DFT results

Within rigid-ion Morse (force field), Zr2GeSiO8 (Imm2) is found to have a volume of 11 A^3/atom. CoNiGeSi (P21, monoclinic) (-1% (001) biaxial strain) was studied in PET-OMat-S (machine-learned potential), where its volume equals 12 A^3/atom. Within PBE, AgInPCl (P3m1, trigonal) ((10-10)-plane biaxial strain: +4.5%, cell clamped out of plane) (remark: without LO-TO splitting) is found to have an ω_max(Γ) of 306 1/cm. MgSnO2 (P4mm) (at 6 GPa) was studied in PET-MAD-S 1.6+D3(BJ) (machine-learned potential), where its volume equals 14 A^3/atom. Within PBE, ZrIr3Si3Ge (Pm) is found to have a volume of 16 A^3/atom. Within PBE+U, TiSnSi2O8 (Pmmm) is found to have a computed direct gap Eg,dir of 1.867 eV. Within PBEsol, InScN2 (P4/mmm, tetragonal) (at the lattice parameters of YScN2) is found to have a lowest zone-centre optic mode frequency (negative when imaginary) of 82.09 1/cm. Within PET-OMAD-S (machine-learned potential), Li2CdZnP2 (R3m) (+1% biaxial strain in the (0001) plane) is found to have a volume of 17 A^3/atom.